CdCs₂O₆Se₂ (space group R3̄m, rhombohedral)
functional: HSE06
calculated minimum direct energy gap: 5.41 eV
calculated Eg (with SOC): 5.19 eV
ρ_calc: 5.00 g cm⁻³
energy relative to competing phases: 0 meV/atom

ZnGa4ON4 (space group Cmc21)
functional: r2SCAN
calculated minimum direct energy gap: 1.93 eV

AgAl₂O₈Si₂Tl (space group R3, rhombohedral)
functional: r2SCAN
calculated minimum direct energy gap: 3.81 eV

BiSbSe₄ (space group C2/m, monoclinic)
functional: HSE06
calculated minimum direct energy gap: 1.20 eV

As₄Cd (space group P2₁/c, monoclinic)
functional: HSE06
calculated minimum direct energy gap: 0.42 eV

BeF₄LiNa (space group Pnma, orthorhombic)
functional: HSE06
calculated minimum direct energy gap: 9.98 eV

HgCd2SeS2 (space group Imm2)
functional: HSE06
calculated minimum direct energy gap: 1.21 eV

Se₄Tl₃V (space group I4̄3m, cubic)
functional: HSE06
calculated minimum direct energy gap: 2.38 eV
calculated Eg (with SOC): 2.20 eV